Simulation summary

Task: estimate the RPBE//rev-vdW-DF2 result for the reaction Mo((CH3)3CN)2(N(CH3)2)2* + H* → Mo((CH3)3CN)2(N(CH3)2)* + HN(CH3)2* on Mo/Si-terminated tetragonal MoSi2(110) (remark: this method puts whole depositions too far uphill).
Answer: reaction energy with each species adsorbed separately -1.91 eV

Task: estimate the LAK on r²SCAN geometries result for an O atom (bonded to 1 Ga and 2 Zn; 2.77 Å from the defect) at an O vacancy (charge +2; the missing O was bonded to 2 Ga and 2 Zn; nearest metals Zn at 2.1 Å, Ga at 2.5 Å, Ga at 2.6 Å, Ga at 2.6 Å and Zn at 2.7 Å) in a-Ga-Zn-O (cation ratio Ga:Zn = 1:2) (remark: such values missed their lab check; a learned potential made the glass).
Answer: C_Q (e²qQ/h) of ¹⁷O 2.94 MHz

Q: What does ωB97M-V//r²SCAN+rVV10 give for the reaction Ca(HCOO)2* → Ca vacancy + Ca(HCOO)2(g) at a top Ca atom (originally bonded to 7 F) on CaF2(111) (1.52 nm² cell) (remark: not checked against measurements)?
A: The desorption energy of the etching product is 5.54 eV.

Q: What does HSE06-D3(BJ)//r²SCAN+rVV10 give for the reaction Mn* + 2 Cl* + NH3(g) → Mn vacancy + MnCl(NH2)(g) + HCl(g) at a top Mn atom (originally bonded to 5 Cl) on MnCl2 (10-14) (1.58 nm² supercell) (remark: r2SCAN+rVV10 missed its lab check on which materials etch)?
A: The overall ΔE per removed atom is 4.36 eV.

Q: What does ωB97M-V/C-PCM//B3LYP-D4 give for the aqueous cleavage of the Si-O bond of Si(CH2NH2)(OH)2-OSiH3 (a cluster model of a low-k film or a silane's monolayer) by HF with H3O⁺ (3 further explicit waters, etchant at 1 mol/L, its parts already together, associative path) (remark: this method missed its lab check; in ωB97M-V/SMD it lies below a neighboring minimum, so is no barrier from that side)?
A: The Gibbs free energy of the second transition state (H transfer) relative to the separated reactants at 25 °C is -46.6 kJ/mol.

Q: What does r²SCAN give for a recoiling As atom in AlAs [F-43m] (bonded to 4 Al, 144-atom cell at 0 K, kicked about 3° off [100], 52° from pointing at a bonded neighbour, on a line that passes 1.9 Å from the Al atom 4.3 Å ahead, one trajectory after a recoil of 13.1 eV) (remark: not checked against measurements)?
A: The maximum potential energy along the trajectory relative to the perfect crystal is 11.36 eV.

Task: estimate the optB86b-vdW on r²SCAN geometries result for a Sn atom occupying a C lattice site (Sn(C)) in Mo2C [Pbcn] (chemical-potential range limited by precipitation of the pure elements or by vacancies forming spontaneously, without other compounds as competing phases) (remark: not checked against measurements).
Answer: solution energy of Sn under Mo-rich conditions, relative to bulk Sn 6.77 eV and solution energy of Sn under C-rich conditions, relative to bulk Sn 7.33 eV

Q: What does harmonic transition-state theory on optB88-vdW//rev-vdW-DF2 give for the reaction H2* → 2 H* on Ni-terminated δ-Ni2Si(100) (axes b < a < c) precovered with 5.7 SiCl per nm² (supercell area of 1.05 nm²) (remark: the same calculation in rev-vdW-DF2 missed its lab check on clean surfaces' barriers)?
A: The log10 of the forward rate constant in s⁻¹ at 200 °C is 11.1, the log10 of the forward rate constant in s⁻¹ at 300 °C is 11.4, the log10 of the forward rate constant in s⁻¹ at 400 °C is 11.7, the log10 kb (s⁻¹ per site, unit coverages) at 300 °C is 10.6 and the log10 γ (reaction probability per gas-phase collision with the surface, no blocking by the layer, 300 °C) is -1.1.

Task: estimate the ωB97M-V with measured sublimation enthalpies result for the reaction Ni(acac)2(g) + 6 (CH3)2NNH2(g) → Ni(s) + 3 C2H2(g) + 12 HCN(g) + 4 CO(g) + 22 H2(g) (acac: acetylacetonate) (remark: this method missed its lab check).
Answer: heat of reaction at 298 K (ΔH) 23.77 eV

Task: estimate the r²SCAN+rVV10 result for a ferroelectric o-phase (Pca21) Hf0.5Zr0.5O2 (001) layer between two grounded Mo (110) contacts (8 cation planes thick, ordered alloy, bcc Mo strained to fit the film, abrupt single-domain model, polarization counted from cubic fluorite, with Pt in place of the metal of the electrode's first plane at its top interface, polarized toward the top interface, planes counted from the interface that the polarization points away from) (remark: not checked against measurements; an electrode reconstructed).
Answer: layer-averaged cation Bader charge (cation layer 7) 2.67 e and layer-averaged cation Bader charge (cation layer 8) 2.50 e

Task: estimate the HSE06 (partly with r²SCAN force constants) + T-matrix and Boltzmann transport result for a B atom occupying a Ga lattice site (B(Ga)) in α-Ga2O3 [R-3c] (off-centre B configuration, q = +4, n_def = 1 × 10^20 cm^-3, phonon–electron scattering omitted, directional avg.) (remark: the same calculation in r2SCAN missed its lab check on dopants that give free carriers; the defect's scattering is probably a little low; rough, as an atom is too loosely held to be harmonic).
Answer: κL (300 K, defect IFC perturbation only) 8.34 W/m·K

Q: What does r²SCAN+rVV10//rev-vdW-DF2 give for the surface reaction CH3CNCH3_ads → CH3CNCH2_ads + H_ads on CoSi2(110), Co/Si termination (remark: not checked against measurements)?
A: The reaction energy with each species adsorbed separately is 0.26 eV.

Q: What does r²SCAN on HSE06 geometries give for Ir on Ge's site in rutile GeO2 [P42/mnm] (charge +1, spin 1, about D2h symmetry, nucleus: O with 3 Ge at 1.88 to 1.90 Å, 3.92 Å from the atom with the most spin, mean of 8 alike) (remark: in a test radical the isotropic part was over 25% off the all-electron value)?
A: The isotropic hyperfine parameter a for ¹⁷O is -1.13 MHz and the uniaxial hyperfine constant b of the oxygen-17 nucleus (A∥ = a + 2b) is -0.71 MHz.

Q: What does HSE give for a Rh atom occupying a Ga lattice site (Rh(Ga)) in CuAu-I ordered In0.5Ga0.5As (spin state with total moment 1 μB for defect charge +1 and 2 μB for defect charge 0) (remark: the spin is unsure; such energies were too low in their lab check)?
A: The vertical emission energy for radiative electron capture at charge state +1 is 0.25 eV, the E_abs for electron photoemission to the conduction band from q = 0 (vertical) is 0.53 eV, the photon energy of vertical emission on hole capture at charge 0, if radiative is 0.10 eV and the vertical optical ionization energy, hole to the valence band, initial charge state +1 is 0.38 eV.

Q: What does r²SCAN give for an O atom (bonded to 1 Ga and 2 Zn; 2.87 Å from the defect) at an O vacancy holding one H (charge -1; as H on metal; the missing O was bonded to 1 Ga and 3 Zn; nearest metals Zn at 1.6 Å, Zn at 2.2 Å, Zn at 2.2 Å, Ga at 2.3 Å and Zn at 3.3 Å) in a-Ga-Zn-O (cation ratio Ga:Zn = 1:5) (remark: such values missed their lab check; a learned potential made the glass; it may ionize in a larger cell; metals trap two of the electrons, and in HSE06 such forms are almost never as stable as charge +1)?
A: The C_Q (e²qQ/h) of ¹⁷O is 4.79 MHz and the EFG asymmetry parameter η is 0.75.

Task: estimate the LC-ωPBE-D3(BJ)/SMD//B3LYP-D4 result for the H2SO5-induced oxidation in water of the Ge–Si linkage in a Ge(SiH3)(OH)2–SiH3 cluster representing SiGe (multi-step oxidation pathway, 3 extra explicit waters, 1 mol L⁻¹ pre-associated etchant) (remark: this method missed its lab check).
Answer: free energy of the pre-reaction complex with respect to the isolated reactants at 25 °C 0.0 kJ/mol